Q: What does PET-MAD-S 1.6 (machine-learned potential) give for Al6Cu3Sr2 (space group No. 189)?
A: The softest optical mode frequency at q = 0 (negative if unstable) is 101.2 cm^-1.

Task: estimate the DFT (PBEsol) result for ZnSr2Ba (space group No. 123).
Answer: softest optical mode frequency at q = 0 (negative if unstable) 36.62 cm^-1

Task: estimate the DFT (PBEsol) result for AlGa3BAs5 (space group No. 44).
Answer: softest optical mode frequency at q = 0 (negative if unstable) 58.82 cm^-1

Task: estimate the DFT (PBEsol) result for La2Ag2SiSn (space group No. 156).
Answer: softest optical mode frequency at q = 0 (negative if unstable) 69.68 cm^-1

Q: What does PET-OMAD-S (machine-learned potential) give for BiInMg2 (space group No. 59)?
A: The softest optical mode frequency at q = 0 (negative if unstable) is 28.93 cm^-1.

Task: estimate the DFT (PBEsol) result for GaAl4N2P3 (space group I-4m2).
Answer: softest optical mode frequency at q = 0 (negative if unstable) 87.19 cm^-1

Q: What does DFT (PBEsol) give for ZnCdMgTe3 (space group No. 8)?
A: The softest optical mode frequency at q = 0 (negative if unstable) is 40.13 cm^-1.

Task: estimate the DFT (PBEsol) result for InZnPtZr (space group No. 216).
Answer: softest optical mode frequency at q = 0 (negative if unstable) 100.3 cm^-1

Q: What does PET-MAD-S 1.6 (machine-learned potential) give for ZnZr2N (space group No. 63)?
A: The softest optical mode frequency at q = 0 (negative if unstable) is 103.2 cm^-1.

Task: estimate the PET-OMAD-S (machine-learned potential) result for In5NAs3Sb (space group No. 160).
Answer: softest optical mode frequency at q = 0 (negative if unstable) 15.55 cm^-1

Q: What does MACE-MPA-0 (machine-learned potential) give for CrScO4 (space group No. 141)?
A: The softest optical mode frequency at q = 0 (negative if unstable) is 59.14 cm^-1.

Q: What does MACE-MPA-0 (machine-learned potential) give for ScNa2O6I (space group No. 148)?
A: The softest optical mode frequency at q = 0 (negative if unstable) is 56.28 cm^-1.